Computed values

gaseous Ru(C6H6)(chd), name: (benzene)(1,3-cyclohexadiene)ruthenium; ωB97M-V without VV10//ωB97X-D3(BJ) (remark: not checked against measurements); mean static electronic polarizability: 23.9 Å³
rock-salt magnesium monoxide, magnesium-site zirconium (Zr_Mg); DD-RSH-CAM; distance from the Zr atom to its nearest neighbour, O (charge +2): 2.08 Å; displacement of the Zr atom from the lattice site (charge +2): 0.00 Å; distance from the Zr atom to its nearest neighbour, O (charge +1): 2.10 Å; displacement of the Zr atom from the lattice site (charge +1): 0.00 Å; distance from the Zr atom to its nearest neighbour, O (charge 0): 2.21 Å; displacement of the Zr atom from the lattice site (charge 0): 0.00 Å
the gas-phase dissociative ionization e⁻ + IrCl(NH2) → IrCl + NH2⁺ + 2 e⁻; CCSD(T)//ωB97X-D3(BJ) (remark: not checked against measurements; a ground state's spin is unsure; spin-contaminated); thermochemical threshold energy at 0 K: 14.68 eV
the gas-phase reaction BMe2(NiPr2) → BMe2 + NiPr2; ωB97M-V//PBE0-D3(BJ) (remark: not checked against measurements); bond dissociation enthalpy at 298 K: 503.6 kJ/mol; Gibbs energy of reaction at 298 K and 1 bar: 439 kJ/mol; Gibbs energy of reaction at 500 K and 1 bar: 395 kJ/mol; Gibbs energy of reaction at 700 K and 1 bar: 352 kJ/mol
ZrCp(NMe2)3 adsorbed on bare Ni(111), coverage 1.20 per nm², intact; r2SCAN+rVV10; deformation energy of the surface: 0.89 eV; deformation energy of the adsorbate: 1.11 eV; interaction energy of the deformed adsorbate and surface: -4.41 eV; nonlocal dispersion term of the adsorption energy: -1.43 eV
gas-phase ion-pair dissociation e⁻ + TaF4(OH) → TaF3(OH)⁺ + F⁻ + e⁻; PBE0-D3(BJ)//ωB97X-D3(BJ) (remark: not checked against measurements); thermochemical threshold energy at 0 K: 9.64 eV
Ca2 Mg1 Pt2 (space group Immm), r2SCAN-optimized geometry with lattice parameters a < b < c; PBEsol + Boltzmann transport with a constant mean free path (remark: the same calculation in r2SCAN missed its lab check); apparent carrier density from the size of the mean Hall coefficient at 295 K: 40.0 ×10²² cm⁻³; Hall mobility at 295 K per nm of mean free path: 0.105 cm²/(V s)
decomposition of chemisorbed or physisorbed CH2NH2 to surface-bound CH2NH and H on Al/Ni-terminated NiAl(110); optB88-vdW//rev-vdW-DF2 (remark: the same calculation in rev-vdW-DF2 missed its lab check); activation barrier from the adsorbed reactant: 1.06 eV
formation of [Si(OH)3(OSiH2BH3)]⁻ and H2O from [Si(OH)3(SiH2BH3)]⁻ and H2O2 in aqueous solution, undissociated solutes at 1 mol L⁻¹ in pure water, no explicit solvent molecules; ωB97M-V/SMD//B3LYP-D4 (remark: checked against only a few measurements); Gibbs energy of reaction at 25 °C: -546.3 kJ/mol; electronic energy of reaction: -567.5 kJ/mol
amorphous oxide with a metal composition of In:Ga:Zn = 2:1:1, O atom (neighbours Ga at 1.80 Å (which has 4 O), Ga at 1.81 Å (4 O), In at 2.60 Å (6 O)), no defects, quench #2, broadening = 1 eV, energy calibrated to expt. ZnO peak; r2SCAN with a full core hole (remark: not checked against measurements; a learned potential made the glass); peak cross-section of the O K-edge absorption (1st of 3 peaks): 0.98 Mb; peak cross-section of the O K-edge absorption (2nd of 3 peaks): 0.68 Mb; peak cross-section of the O K-edge absorption (3rd of 3 peaks): 0.51 Mb
monolayer MoS2 with 2.9 S per nm² replaced by Cl, A = 1.40 nm² per surface cell; r2SCAN+rVV10; shift of the vacuum level from the unmodified surface (against the potential deep in the slab): -0.13 eV
wurtzite AlN (space group P63mc), vacancy of Al next to interstitial H, charge 0, spin 1, about Cs symmetry, nucleus: Al with 4 N at 1.87 to 1.89 Å, 1.89 Å from the atom with the most spin, mean of 2 alike; HSE06 (remark: the isotropic part lacks core polarization); principal ²⁷Al hyperfine value (smallest in size): -10.1 MHz; principal ²⁷Al hyperfine value (middle in size): -12.4 MHz; principal ²⁷Al hyperfine value (largest in size): -12.8 MHz
rutile TiO2/SnO2 (110) superlattice, layers 1 and 3 cation planes thick, respectively, unstressed cell, space group Pm; DD-PBE0 on r2SCAN+rVV10 geometries (remark: not checked against measurements); computed band gap: 3.55 eV
diamond cubic elemental silicon, carbon interstitial next to an oxygen interstitial (C_i–O_i), charge +1, spin 1/2, about Cs symmetry, nucleus: Si with 4 Si at 2.32 to 2.36 Å, 3.42 Å from the atom with the most spin, mean of 2 alike; HSE06 (remark: sensitive to the k-mesh; rough, as it's sensitive to the k-mesh; the isotropic part lacks core polarization); principal ²⁹Si hyperfine value (smallest in size): -20.6 MHz; principal ²⁹Si hyperfine value (middle in size): -21.1 MHz; principal ²⁹Si hyperfine value (largest in size): -36.9 MHz
decomposition of surface-bound CF3C(O)O to surface-bound CF2C(O)O and fluorine adatom on Ru(0001); optB88-vdW//rev-vdW-DF2 (remark: not checked against measurements); reaction energy (each species adsorbed separately): -0.36 eV
amorphous InGaZnO4 of low density (5.24 g/cm³), O atom (bonded to 2 In and 2 Zn; 3.08 Å from the defect) at an O vacancy (charge 0; the missing O was bonded to 2 In and 1 Ga; nearest metals In at 1.7 Å, In at 1.8 Å, Ga at 2.2 Å, Ga at 2.9 Å and In at 3.4 Å); r²SCAN (remark: such values missed their lab check; a learned potential made the glass); quadrupole coupling C_Q of ¹⁷O: 2.92 MHz; field-gradient asymmetry η: 0.47
bare Ag(111) surface, ordered monolayer of the thiol C4H10S (R-SH → RS* + ½ H2, R = butyl), grafting density 3.97 molecules/nm², 2 per simulation cell; r2SCAN+rVV10 on rev-vdW-DF2 geometries (remark: not checked against measurements; without the metal adatoms that real thiolates bind); reaction energy per molecule (from the uncoated surface and the gas, negative if favourable): -1.12 eV
the aqueous equilibrium [Ce(H2O)8]³⁺ + C4H4O6²⁻ ⇌ [Ce(C4H4O6)(H2O)6]⁺ + 2 H2O, ligand, in any protonation state: L-tartrate; ωB97M-V/SMD//B3LYP-D4 with no outer waters (remark: this method missed its lab check; the method's mean absolute error on like measurements is 8.1 log units); log10 of the binding constant at 25 °C: 11.1; standard Gibbs energy of reaction at 25 °C: -63.2 kJ/mol
isolated neutral O–Bi atom pair, lowest electronic state found, interaction energy divided by the bare nuclear Coulomb repulsion; scalar-relativistic r2SCAN (remark: not checked against measurements; lacks spin-orbit coupling, which matters here); screening function (1.5 Å apart): 0.000346; screening function (1.6 Å apart): -0.000149; screening function (1.8 Å apart): -0.000637
amorphous SiO2 (densified) containing one interstitial Cu atom, charge state +1, averaged over cells; DD-PBE0 on r2SCAN geometries (remark: not checked against measurements; the glass is a bond-switching model); barrier to migrate 10 Å from its lowest site: 0.57 eV
hydroxylated m-HfO2(-111) slab with 2.3 singly coordinated and 2.3 bridge-bonded OH groups per nm² of surface, surface Hf atom (bonded to 6 O, and to O of the adsorbate; 1.9 Å below the adsorbate-free surface's top heavy atom) beside the adsorbed product of the step O-Hf(NEt2)3* + H2O → O-Hf(NEt2)2(OH)* + HNEt2 (earlier: Hf(NEt2)4 binds at O-H and loses NEt2 as HNEt2), areal coverage of 0.76 per square nanometer; PBEsol ΔSCF on r2SCAN+rVV10 geometries (remark: its lab check passed, but had no case like this; the product may have lower forms; less sure for a transition metal in a compound); core-level Hf 4f7/2 binding-energy shift (relative to the substrate's own line): -0.04 eV
LiAg2Al (space group Fm-3m), r2SCAN structure; LAK + Boltzmann transport with a constant mean free path (remark: not checked against measurements); transverse orbital magnetoresistance Δρ/ρ (averaged over three axes, with field times mean free path at 100 T nm): 0.56 %; transverse orbital magnetoresistance Δρ/ρ (averaged over three axes, with field times mean free path at 1000 T nm): 18 %; longitudinal orbital magnetoresistance Δρ/ρ (averaged over three axes, with field times mean free path at 100 T nm): 0.20 %; longitudinal orbital magnetoresistance Δρ/ρ (averaged over three axes, with field times mean free path at 1000 T nm): 7.9 %
Pd segregated to the coincidence interface between Cu(111) and Ru(0001), areal solute density 1/0.72 nm⁻², commensurate 13:12 surface cells, θ = 16.1°, ε(Ru) = -2.7%, -2.7%; r²SCAN (remark: this method missed its lab check; an idealized interface, with no sites tried inside the Ru; the conductor would break within itself first); Rice-Wang change in the work of separation per solute atom (negative if embrittling) (solute on the Cu fracture surface): -0.22 eV; change in the work of separation per area (solute on the Cu fracture surface): -0.05 J/m²
SiH2/α-quartz SiO2(0001), geminal silanol density 9.7 nm⁻², associative (non-dissociative) adsorption at 0.70 nm⁻²; r2SCAN+rVV10; shortest bond from adsorbate Si to surface O: 1.93 Å; largest change in Si-H bond length on adsorption: -0.018 Å